First-principles data

DFT-r2SCAN gives Hf4ZnC2As (#187) an absorption of a small sphere in water (400 to 700 nm) of 16 μm²/μm³ and an absorption of a small sphere in water (700 to 1350 nm) of 8.8 μm²/μm³.
r²SCAN+U predicts that VSbO2 (#12) has an absorption of a small sphere in water (400 to 700 nm) of 25 μm²/μm³ and an absorption of a small sphere in water (700 to 1350 nm) of 2.4 μm²/μm³.
DFT-r2SCAN gives CaMg5Au2 (#71) an absorption of a small sphere in water (400 to 700 nm) of 18 μm²/μm³ and an absorption of a small sphere in water (700 to 1350 nm) of 3.1 μm²/μm³.
DFT-r2SCAN predicts that La4PtZn3 (#123) has an absorption of a small sphere in water (400 to 700 nm) of 22 μm²/μm³ and an absorption of a small sphere in water (700 to 1350 nm) of 5.6 μm²/μm³.
DFT-r2SCAN predicts that ordered Mg0.5Zn1.5Cu (#63) has an absorption of a small sphere in water (400 to 700 nm) of 11 μm²/μm³ and an absorption of a small sphere in water (700 to 1350 nm) of 2.3 μm²/μm³.
r²SCAN+rVV10 gives Ba2LaYS4 (#10) an absorption of a small sphere in water (400 to 700 nm) of 9.3 μm²/μm³ and an absorption of a small sphere in water (700 to 1350 nm) of 40 μm²/μm³.
DFT-r2SCAN gives Ca2Rh3As (#166) an absorption of a small sphere in water (400 to 700 nm) of 21 μm²/μm³ and an absorption of a small sphere in water (700 to 1350 nm) of 4.9 μm²/μm³.
DFT-r2SCAN predicts that Sc2Ni3Rh (#166) has an absorption of a small sphere in water (400 to 700 nm) of 15 μm²/μm³ and an absorption of a small sphere in water (700 to 1350 nm) of 4.0 μm²/μm³.
DFT-r2SCAN gives Ra3Bi2MgO9 (P-3m1) an absorption of a small sphere in water (400 to 700 nm) of 5.8 μm²/μm³ and an absorption of a small sphere in water (700 to 1350 nm) of 3.8 μm²/μm³.
DFT-r2SCAN gives BaNiGe3 (#107) an absorption of a small sphere in water (400 to 700 nm) of 14 μm²/μm³ and an absorption of a small sphere in water (700 to 1350 nm) of 5.8 μm²/μm³.
DFT-r2SCAN predicts that W2Fe3Co (P63/mmc) has an absorption of a small sphere in water (400 to 700 nm) of 10 μm²/μm³ and an absorption of a small sphere in water (700 to 1350 nm) of 3.7 μm²/μm³.
DFT-r2SCAN predicts that CaNi6Al12 (#166) has an absorption of a small sphere in water (400 to 700 nm) of 12 μm²/μm³ and an absorption of a small sphere in water (700 to 1350 nm) of 3.5 μm²/μm³.